Simulation summary

| Formula | System | Theory | Mode kinetic energy fraction on the defect N | Fraction of the mode's kinetic energy on an N atom 1.32 Å from the defect N (larger fraction of 2 such atoms) | Fraction of the mode's kinetic energy on an N atom 1.32 Å from the defect N (smaller fraction of 2 such atoms) | Polar angle θ of the displacement relative to c (defect N) [°] |
|---|---|---|---|---|---|---|
| GaN | defect pair of a boron-for-gallium substitution and interstitial nitrogen, charge +3, Cs symmetry, local vibrational mode: the 3rd highest of 13 | r²SCAN | 0.63 | 0.18 | 0.16 | 90 |